Calculated properties

With GGA-PBE, we obtain for Cd2HgS3 (P3m1) (-1% biaxial strain in the (0001) plane) a strain perpendicular to the (0001) plane of 0.853 %.
With PBE+D3(BJ), we obtain for InGa3Te4 (P3m1) (+3% biaxial strain in the (0001) plane) a strain perpendicular to the (0001) plane of -1.808 %.
With GGA-PBEsol, we obtain for Ag2InScO4 (No. 164) (+1% biaxial strain in the (0001) plane) a strain perpendicular to the (0001) plane of -0.528 %.
Calculations on Ge3Ga2Te6 (No. 160) (-1% biaxial strain in the (0001) plane) with rev-vdW-DF2 yield a strain perpendicular to the (0001) plane of 1.245 %.
Calculations on lanthanum yttriate (No. 164) (-1.5% biaxial strain in the (0001) plane) with GGA-PBEsol yield a strain perpendicular to the (0001) plane of 1.796 %.
With GGA-PBEsol, we obtain for bismuth iron oxide (No. 161) (-0.5% biaxial strain in the (0001) plane) (remark: not the ground state) a strain perpendicular to the (0001) plane of 0.480 %.
With GGA-PBEsol, we obtain for MnFe2 (No. 164) (-3% biaxial strain in the (0001) plane) a strain perpendicular to the (0001) plane of 2.013 %.
With GGA-PBEsol, we obtain for ZrNb3C4 (R-3m) (+2% biaxial strain in the (0001) plane) a strain perpendicular to the (0001) plane of -1.377 %.
With PBE+D3(BJ), we obtain for MoSSe (No. 187) (-0.8% biaxial strain in the (0001) plane) a strain perpendicular to the (0001) plane of 0.301 %.
Calculations on Y3InN4 (No. 166) (+1.2% biaxial strain in the (0001) plane) with GGA-PBE yield a strain perpendicular to the (0001) plane of -0.628 %.
With GGA-PBEsol, we obtain for CaMn2Sb2 (P-3m1) (-1.6% biaxial strain in the (0001) plane) a strain perpendicular to the (0001) plane of 1.489 %.
Calculations on ordered Sc0.5In0.5N (No. 166) (+0.8% biaxial strain in the (0001) plane) with GGA-PBEsol yield a strain perpendicular to the (0001) plane of -0.451 %.